PBEsol ΔSCF on r²SCAN+rVV10 geometries gives a surface O atom (bonded to 2 Zr, and to Hf of the adsorbate; 0.4 Å below the adsorbate-free surface's top heavy atom) beside the adsorbed product of the step O-H* + O-Hf(NMe2)3* → (O)2Hf(NMe2)2* + HNMe2 (earlier: Hf(NMe2)4 binds at O-H and loses NMe2 as HNMe2) on hydroxylated monoclinic ZrO$_2$($\bar{1}$11) surface (4.5 bridging OH/nm²) (surface coverage 0.75 nm⁻²) (remark: its lab check passed, but had no case like this; the product may have lower forms) an O 1s core-level binding energy (CLBE, from the surface's pre-adsorption vacuum level, aligned to one measured peak) of 534.43 eV and an E$_B$(O 1s) − E$_B$(substrate O 1s) of -0.40 eV.
r²SCAN ΔSCF on r²SCAN+rVV10 geometries gives a surface O atom (bonded to H and Ga, and to Ga of the adsorbate; 0.3 Å below the adsorbate-free surface's top heavy atom) beside the adsorbed product of the step O-H* + GaEt3 → O-GaEt2* + C2H6 on hydroxylated β-Ga2O3(010), with 5.8 terminal OH and 5.8 bridging OH per nm² (coverage 0.73 per nm²) (remark: its lab check passed, but had no case like this; the product may have lower forms) an O 1s core-level binding energy (CLBE, from the surface's pre-adsorption vacuum level, aligned to one measured peak) of 537.41 eV, an E$_B$(O 1s) − E$_B$(substrate O 1s) of 1.67 eV, an initial-state contribution to the O 1s core-level shift relative to the substrate peak of 0.81 eV and a final-state term of ΔE$_B$(O 1s) relative to the substrate peak of 0.86 eV.
r²SCAN ΔSCF on r²SCAN+rVV10 geometries gives an O atom (in CrHO3; bonded to Cr; one of 2 alike) of the adsorbed product of the step O-CrO2Cl* + H2O → O-CrO2(OH)* + HCl (earlier: CrO2Cl2 binds at O-H and loses Cl as HCl) on α-cristobalite SiO$_2$(101) slab with single (Q3) silanols at a coverage of 4.9 nm⁻² (surface coverage 0.61 nm⁻²) (remark: its lab check passed, but had no case like this; the product may have lower forms; less sure, as electrons probably drifted into a level that the hole pulls down) an O 1s core-level binding energy (CLBE, from the surface's pre-adsorption vacuum level, aligned to one measured peak) of 537.19 eV, an E$_B$(O 1s) − E$_B$(substrate O 1s) of -0.78 eV and a final-state term of ΔE$_B$(O 1s) relative to the substrate peak of -1.50 eV.
r²SCAN ΔSCF on r²SCAN+rVV10 geometries gives a surface O atom (bonded to 3 La, and to Mo of the adsorbate; 0.8 Å below the adsorbate-free surface's top heavy atom) beside intact adsorbed MoO2Cl2 on hydroxylated hexagonal La$_2$O$_3$(0001) surface at a coverage of 10.0 OH nm⁻² (surface coverage 0.83 nm⁻²) (remark: its lab check passed, but had no case like this; one of several forms of this termination; the surface is metastable, as it has a lower form; partly dissociated, with a bond stretched by over 18%; a bond of the surface opens; a little less sure, as it converged slowly) an O 1s core-level binding energy (CLBE, from the surface's pre-adsorption vacuum level, aligned to one measured peak) of 533.86 eV.
HSE06 ΔSCF on r²SCAN+rVV10 geometries predicts that a surface O atom (bonded to H and Zn, and to Sn of the adsorbate; donating an H bond to O; 0.1 Å below the adsorbate-free surface's top heavy atom; one of 2 alike) beside the adsorbed product of the step O-H* + Sn(NMe2)4 → O-Sn(NMe2)3* + HNMe2 on hydroxylated wurtzite ZnO(10-10), with 3.0 terminal OH, 3.0 bridging OH and 3.0 H2O per nm² (coverage 0.75 per nm²) (remark: its lab check passed, but had no case like this; the product may have lower forms) has an O 1s core-level binding energy (CLBE, from the surface's pre-adsorption vacuum level, aligned to one measured peak) of 535.95 eV and an E$_B$(O 1s) − E$_B$(substrate O 1s) of 1.00 eV.
PBEsol ΔSCF on r²SCAN+rVV10 geometries gives a surface O atom (bonded to H and 2 Al, and to W of the adsorbate; donating an H bond to O; 1.3 Å below the adsorbate-free surface's top heavy atom) beside intact adsorbed W(NtBu)2(NMe2)2 on Al$_2$O$_3$ (amorphous, 7.2 surface OH per nm²) (surface coverage 0.45 nm⁻²) (remark: its lab check passed, but had no case like this; one small patch, and a learned potential made the glass; the surface is metastable, as it has a lower form; at best metastable, as a reacted form is lower) an O 1s core-level binding energy (CLBE, from the surface's pre-adsorption vacuum level, aligned to one measured peak) of 537.14 eV and an E$_B$(O 1s) − E$_B$(substrate O 1s) of 1.10 eV.
HSE06 ΔSCF on r²SCAN+rVV10 geometries predicts that a surface O atom (bonded to H and Hf, and to Hf of the adsorbate; donating an H bond to O; 1.4 Å below the adsorbate-free surface's top heavy atom) beside the adsorbed product of the step O-H* + O-HfCl3* → (O)2HfCl2* + HCl (earlier: HfCl4 binds at O-H and loses Cl as HCl) on amorphous HfO2 with 6.7 OH per nm² (coverage 0.84 per nm²) (remark: its lab check passed, but had no case like this; one small patch, and a learned potential made the glass; the product may have lower forms) has an O 1s core-level binding energy (CLBE, from the surface's pre-adsorption vacuum level, aligned to one measured peak) of 536.20 eV and an E$_B$(O 1s) − E$_B$(substrate O 1s) of 1.85 eV.
HSE06 ΔSCF on r²SCAN+rVV10 geometries gives an O atom (bonded to H and C, and to In of the surface; donating an H bond to O) of intact adsorbed EtOH on bare bixbyite In2O3(111) (coverage 0.56 per nm²) an O 1s core-level binding energy (CLBE, from the surface's pre-adsorption vacuum level, aligned to one measured peak) of 538.04 eV and an E$_B$(O 1s) − E$_B$(substrate O 1s) of 3.14 eV.
r²SCAN ΔSCF on r²SCAN+rVV10 geometries gives an O atom (in O2Ru; bonded to Ru, and to Si of the surface) of reacted RuO4 (split into O2Ru (on Si) and 2 × O (on Si)) on fluorine-passivated Si(100)-2×1 surface with a single F on every dimer atom (surface coverage 0.85 nm⁻²) (remark: its lab check passed, but had no case like this; other products may be lower; less sure, as electrons probably drifted into a level that the hole pulls down) an O 1s core-level binding energy (CLBE, from the surface's pre-adsorption vacuum level, aligned to one measured peak) of 537.00 eV.
r²SCAN ΔSCF on r²SCAN+rVV10 geometries predicts that an O atom (in C6H14O3V; bonded to C and V; accepting an H bond from N; one of 2 alike) of the adsorbed product of the step N-H* + VO(OiPr)3 → N-VO(OiPr)2* + iPrOH on β-Si$_3$N$_4$(0001) slab terminated by 6.0 NH$_2$ and 6.0 NH per square nanometer of surface (surface coverage 0.67 nm⁻²) (remark: its lab check passed, but had no case like this; the product may have lower forms) has an O 1s core-level binding energy (CLBE, from the surface's pre-adsorption vacuum level, aligned to one measured peak) of 535.55 eV.
LAK ΔSCF on r²SCAN geometries gives an added O atom (bonded to 5 Ti at 2.09 to 2.22 Å; 2.3 Å into the electrode from the electrode's outer plane) at interstitial O (2.3 Å into the electrode from the electrode's outer plane) in a stack of monoclinic HfO$_2$(010) slab contacted on both sides by TiN(001) (remark: atoms' shifts narrowly missed their lab check; one small model of the interface; the stack has a lower, rebuilt form; includes a wider rearrangement of the stack; atoms move off their sites) an O 1s core-electron binding energy (CEBE) from the Fermi level, with one-line calibration to experiment of 530.97 eV.
HSE06 ΔSCF on r²SCAN+rVV10 geometries gives a surface O atom (bonded to 2 H and Ti; donating 2 H bonds to O; 0.3 Å above the adsorbate-free surface's top heavy atom) beside reacted HF (split into F (on Ti) and H (on O)) on (001)-oriented anatase TiO$_2$ after surface hydroxylation (4.7 × 10¹⁴ terminal OH groups/cm²) (surface coverage 0.78 nm⁻²) (remark: its lab check passed, but had no case like this; the real surface's full reconstruction is left out; other products may be lower) an O 1s core-level binding energy (CLBE, from the surface's pre-adsorption vacuum level, aligned to one measured peak) of 539.12 eV and an E$_B$(O 1s) − E$_B$(substrate O 1s) of 3.37 eV.
r²SCAN ΔSCF on r²SCAN+rVV10 geometries predicts that an O atom (bonded to W, and to Ir of the surface) of intact adsorbed WOCl4 on adsorbate-free Ir(111) (surface coverage 0.98 nm⁻²) (remark: its lab check passed, but had no case like this; partly dissociated, with a bond stretched by over 18%; at best metastable, as a reacted form is lower) has an E$_B$(O 1s) (E$_F$ = 0, calibrated to one experimental line) of 530.23 eV.
r²SCAN ΔSCF on r²SCAN+rVV10 geometries gives a surface O atom (bonded to 2 Ta, and to Al of the adsorbate; 2.5 Å below the adsorbate-free surface's top heavy atom) beside the adsorbed product of the step O-H* + O-AlEt2* → (O)2AlEt* + C2H6 (earlier: AlEt3 monomer binds at O-H and loses Et as C2H6) on amorphous Ta2O5 with 4.7 OH per nm² (coverage 0.79 per nm²) (remark: its lab check passed, but had no case like this; one small patch, and a learned potential made the glass; the surface is metastable, as it has a lower form; the product may have lower forms) an O 1s core-level binding energy (CLBE, from the surface's pre-adsorption vacuum level, aligned to one measured peak) of 536.02 eV, an E$_B$(O 1s) − E$_B$(substrate O 1s) of 0.79 eV, an initial-state contribution to the O 1s core-level shift relative to the substrate peak of 0.50 eV and a final-state term of ΔE$_B$(O 1s) relative to the substrate peak of 0.29 eV.
HSE06 ΔSCF on r²SCAN+rVV10 geometries predicts that a surface O atom (bonded to Al, and to B of the adsorbate; 0.1 Å below the adsorbate-free surface's top heavy atom) beside intact adsorbed BCl3 on AlN(10$\bar{1}$0) with one OH adsorbed at each top-layer Al site and one H at each top-layer N site (surface coverage 1.08 nm⁻²) (remark: its lab check passed, but had no case like this; the surface is metastable, as it has a lower form; a bond of the surface opens) has an O 1s core-level binding energy (CLBE, from the surface's pre-adsorption vacuum level, aligned to one measured peak) of 535.43 eV.
PBEsol ΔSCF on r²SCAN+rVV10 geometries predicts that an O atom (in C6H5CoO; bonded to C, and to Ti of the surface) of the adsorbed product of the step CoCp(CO)2 → Co(C5H5)(CO)* + CO* on clean (100) surface of TiN (surface coverage 0.86 nm⁻²) (remark: its lab check passed, but had no case like this; the product may have lower forms) has an E$_B$(O 1s) (E$_F$ = 0, calibrated to one experimental line) of 532.25 eV.